First-principles data

Task: estimate the r2SCAN result for Sn2Pd8Te in I4/mmm.
Answer: interband imaginary permittivity ε″ at 3 eV 8.6 and interband imaginary permittivity ε″ at 5 eV 6.3

Task: estimate the r2SCAN result for BaAuSi in P213.
Answer: interband imaginary permittivity ε″ at 0.5 eV 51, interband imaginary permittivity ε″ at 0.75 eV 39, interband imaginary permittivity ε″ at 1 eV 13, interband imaginary permittivity ε″ at 1.25 eV 13, interband imaginary permittivity ε″ at 1.5 eV 16 and interband imaginary permittivity ε″ at 2 eV 14